{"formula": "amorphous gallium zinc oxide with an atomic Ga:Zn ratio of 1:2", "case": "O atom (neighbours Ga at 1.79 Å (which has 4 O), Zn at 1.87 Å (4 O), Zn at 1.93 Å (4 O)), no defects, quench #2, broadening = 1 eV, energy calibrated to expt. ZnO peak", "xc": "LAK with a full core hole on r²SCAN geometries", "remark": "such values missed their lab check; a learned potential made the glass", "onset energy of the oxygen K-edge NEXAFS spectrum at the 0.25 Mb level [eV]": 532.29, "centroid energy of the O K-edge absorption spectrum between 528 and 548 eV [eV]": 538.61, "energy of the 1st of 2 peaks in the oxygen K-edge X-ray absorption spectrum [eV]": 535.3, "E_peak (O K-edge XAS, 2nd of 2 peaks) [eV]": 544.2}
{"formula": "amorphous indium zinc oxide with an atomic In:Zn ratio of 1:3", "case": "O atom (of a hydroxyl; neighbours Zn at 2.01 Å (which has 4 O), Zn at 2.01 Å (5 O), Zn at 2.04 Å (4 O); H at 0.971 Å; 0.97 Å from the defect) at interstitial H (charge +1; as a hydroxyl; nearest metals Zn at 2.2 Å, Zn at 2.3 Å, Zn at 2.5 Å, Zn at 2.7 Å and Zn at 2.7 Å), broadening width 1 eV, energies corrected to reproduce the experimental peak in ZnO", "xc": "LAK with a full core hole on r²SCAN geometries", "remark": "such values missed their lab check; a learned potential made the glass", "onset energy of the oxygen K-edge NEXAFS spectrum at the 0.25 Mb level [eV]": 533.73, "centroid energy of the O K-edge absorption spectrum between 528 and 548 eV [eV]": 539.65, "energy of the 1st of 2 peaks in the oxygen K-edge X-ray absorption spectrum [eV]": 535.9, "E_peak (O K-edge XAS, 2nd of 2 peaks) [eV]": 545.6}
{"formula": "amorphous indium gallium oxide with an atomic In:Ga ratio of 2:1", "case": "O atom (neighbours In at 2.06 Å (which has 6 O), In at 2.09 Å (5 O), In at 2.12 Å (6 O), In at 2.36 Å (6 O)), no defects, quench #4, broadening = 1 eV, energy calibrated to expt. ZnO peak", "xc": "r²SCAN with half a core hole", "remark": "such values missed their lab check; a learned potential made the glass", "onset energy of the oxygen K-edge NEXAFS spectrum at the 0.25 Mb level [eV]": 531.57, "centroid energy of the O K-edge absorption spectrum between 528 and 548 eV [eV]": 538.79, "energy of the 1st of 4 peaks in the oxygen K-edge X-ray absorption spectrum [eV]": 533.3, "E_peak (O K-edge XAS, 2nd of 4 peaks) [eV]": 536.5, "energy position of peak 3 of 4 in the O K-edge absorption spectrum [eV]": 539.7, "O K-edge XAS peak position (4th of 4 peaks) [eV]": 545.2}
{"formula": "amorphous InGaZnO4 generated with a cooling rate of 270 K/ps", "case": "O atom (neighbours Ga at 1.78 Å (which has 4 O), Ga at 1.79 Å (5 O)), defect-free, quenched sample 6, rearranged to a lower-energy structure, broadened by 1 eV, energy axis aligned to the experimental ZnO peak", "xc": "r²SCAN with a full core hole", "remark": "such values missed their lab check; a learned potential made the glass", "onset energy of the oxygen K-edge NEXAFS spectrum at the 0.25 Mb level [eV]": 531.94, "centroid energy of the O K-edge absorption spectrum between 528 and 548 eV [eV]": 538.48, "energy of the 1st of 2 peaks in the oxygen K-edge X-ray absorption spectrum [eV]": 534.6, "E_peak (O K-edge XAS, 2nd of 2 peaks) [eV]": 537.7}
{"formula": "amorphous multicomponent oxide with In, Ga and Zn cations in a mole ratio of 2:3:1", "case": "O atom (neighbours Ga at 1.90 Å (which has 5 O), Ga at 1.98 Å (4 O), In at 2.11 Å (5 O), Zn at 2.20 Å (5 O); 2.47 Å from the defect) at an O vacancy (charge 0; the missing O was bonded to 2 In and 2 Ga; nearest metals Ga at 1.6 Å, In at 1.8 Å, In at 2.5 Å, Ga at 2.8 Å and Zn at 2.9 Å), broadening width 1 eV, energies corrected to reproduce the experimental peak in ZnO", "xc": "r²SCAN with half a core hole", "remark": "such values missed their lab check; a learned potential made the glass", "onset energy of the oxygen K-edge NEXAFS spectrum at the 0.25 Mb level [eV]": 531.73, "centroid energy of the O K-edge absorption spectrum between 528 and 548 eV [eV]": 538.81, "energy of the 1st of 4 peaks in the oxygen K-edge X-ray absorption spectrum [eV]": 535.3, "E_peak (O K-edge XAS, 2nd of 4 peaks) [eV]": 536.9, "energy position of peak 3 of 4 in the O K-edge absorption spectrum [eV]": 539.3, "O K-edge XAS peak position (4th of 4 peaks) [eV]": 545.1}
{"formula": "amorphous indium zinc oxide with an atomic In:Zn ratio of 2:1", "case": "O atom (neighbours In at 2.07 Å (which has 6 O), In at 2.09 Å (5 O), In at 2.11 Å (6 O)), no defects, quench #2, broadening = 1 eV, energy calibrated to expt. ZnO peak", "xc": "r²SCAN with half a core hole", "remark": "such values missed their lab check; a learned potential made the glass", "onset energy of the oxygen K-edge NEXAFS spectrum at the 0.25 Mb level [eV]": 530.87, "centroid energy of the O K-edge absorption spectrum between 528 and 548 eV [eV]": 538.50, "energy of the 1st of 3 peaks in the oxygen K-edge X-ray absorption spectrum [eV]": 532.9, "E_peak (O K-edge XAS, 2nd of 3 peaks) [eV]": 536.2, "energy position of peak 3 of 3 in the O K-edge absorption spectrum [eV]": 540.8}
{"formula": "amorphous In-Ga oxide (In:Ga = 1:2)", "case": "O atom (neighbours Ga at 1.81 Å (which has 4 O), Ga at 1.83 Å (4 O), In at 2.21 Å (5 O)), defect-free, quenched sample 3, 1 eV broadening, energy scale calibrated to ZnO's measured peak", "xc": "r²SCAN with a full core hole", "remark": "such values missed their lab check; a learned potential made the glass", "onset energy of the oxygen K-edge NEXAFS spectrum at the 0.25 Mb level [eV]": 532.85, "centroid energy of the O K-edge absorption spectrum between 528 and 548 eV [eV]": 538.65, "energy of the sole O K-edge XANES peak [eV]": 534.6}
{"formula": "amorphous multicomponent oxide with In, Ga and Zn cations in a mole ratio of 1:2:1", "case": "O atom (neighbours Ga at 1.81 Å (which has 4 O), Zn at 2.01 Å (4 O), Zn at 2.06 Å (5 O), In at 2.24 Å (7 O)), no defects, quench #5, broadening = 1 eV, energy calibrated to expt. ZnO peak", "xc": "r²SCAN with a full core hole", "remark": "such values missed their lab check; a learned potential made the glass", "onset energy of the oxygen K-edge NEXAFS spectrum at the 0.25 Mb level [eV]": 532.26, "centroid energy of the O K-edge absorption spectrum between 528 and 548 eV [eV]": 538.82, "energy of the 1st of 3 peaks in the oxygen K-edge X-ray absorption spectrum [eV]": 533.4, "E_peak (O K-edge XAS, 2nd of 3 peaks) [eV]": 536.1, "energy position of peak 3 of 3 in the O K-edge absorption spectrum [eV]": 539.6}
{"formula": "In2O3 in the amorphous phase", "case": "O atom (neighbours In at 2.11 Å (which has 6 O), In at 2.11 Å (6 O), In at 2.27 Å (6 O), In at 2.64 Å (6 O)), no defects, quench #5, broadening = 1 eV, energy calibrated to expt. ZnO peak", "xc": "LAK with a full core hole on r²SCAN geometries", "remark": "such values missed their lab check; a learned potential made the glass", "onset energy of the oxygen K-edge NEXAFS spectrum at the 0.25 Mb level [eV]": 531.15, "centroid energy of the O K-edge absorption spectrum between 528 and 548 eV [eV]": 538.11, "energy of the 1st of 4 peaks in the oxygen K-edge X-ray absorption spectrum [eV]": 532.8, "E_peak (O K-edge XAS, 2nd of 4 peaks) [eV]": 535.6, "energy position of peak 3 of 4 in the O K-edge absorption spectrum [eV]": 539.7, "O K-edge XAS peak position (4th of 4 peaks) [eV]": 543.5}
{"formula": "amorphous gallium zinc oxide with an atomic Ga:Zn ratio of 1:1", "case": "O atom (neighbours Ga at 1.83 Å (which has 4 O), Ga at 1.84 Å (4 O), Zn at 1.95 Å (4 O), Zn at 2.33 Å (5 O)), no defects, quench #6, broadening = 1 eV, energy calibrated to expt. ZnO peak", "xc": "r²SCAN with a full core hole", "remark": "such values missed their lab check; a learned potential made the glass", "onset energy of the oxygen K-edge NEXAFS spectrum at the 0.25 Mb level [eV]": 533.07, "centroid energy of the O K-edge absorption spectrum between 528 and 548 eV [eV]": 539.08, "energy of the 1st of 3 peaks in the oxygen K-edge X-ray absorption spectrum [eV]": 534.8, "E_peak (O K-edge XAS, 2nd of 3 peaks) [eV]": 537.2, "energy position of peak 3 of 3 in the O K-edge absorption spectrum [eV]": 542.4}
{"formula": "amorphous In-Ga oxide (In:Ga = 1:1)", "case": "O atom (neighbours Ga at 1.88 Å (which has 4 O), Ga at 1.98 Å (5 O), In at 2.20 Å (5 O), In at 2.61 Å (5 O); 2.25 Å from the defect) at an O vacancy (charge 0; the missing O was bonded to 3 In and 1 Ga; nearest metals In at 1.7 Å, In at 2.0 Å, In at 2.4 Å, Ga at 2.4 Å and Ga at 3.4 Å), 1 eV broadening, energy scale calibrated to ZnO's measured peak", "xc": "r²SCAN with a full core hole", "remark": "such values missed their lab check; a learned potential made the glass", "onset energy of the oxygen K-edge NEXAFS spectrum at the 0.25 Mb level [eV]": 531.53, "centroid energy of the O K-edge absorption spectrum between 528 and 548 eV [eV]": 538.32, "energy of the 1st of 3 peaks in the oxygen K-edge X-ray absorption spectrum [eV]": 535.1, "E_peak (O K-edge XAS, 2nd of 3 peaks) [eV]": 538.3, "energy position of peak 3 of 3 in the O K-edge absorption spectrum [eV]": 544.0}
{"formula": "amorphous gallium zinc oxide with an atomic Ga:Zn ratio of 1:5", "case": "O atom (neighbours Ga at 1.84 Å (which has 4 O), Ga at 1.88 Å (4 O), Ga at 1.97 Å (3 O); 3.52 Å from the defect) at an O vacancy (charge 0; the missing O was bonded to 1 Ga and 3 Zn; nearest metals Ga at 1.6 Å, Zn at 1.7 Å, Zn at 2.6 Å, Zn at 2.8 Å and Ga at 3.2 Å), broadening width 1 eV, energies corrected to reproduce the experimental peak in ZnO", "xc": "r²SCAN with a full core hole", "remark": "such values missed their lab check; a learned potential made the glass", "onset energy of the oxygen K-edge NEXAFS spectrum at the 0.25 Mb level [eV]": 532.58, "centroid energy of the O K-edge absorption spectrum between 528 and 548 eV [eV]": 538.78, "energy of the 1st of 3 peaks in the oxygen K-edge X-ray absorption spectrum [eV]": 534.4, "E_peak (O K-edge XAS, 2nd of 3 peaks) [eV]": 536.9, "energy position of peak 3 of 3 in the O K-edge absorption spectrum [eV]": 540.0}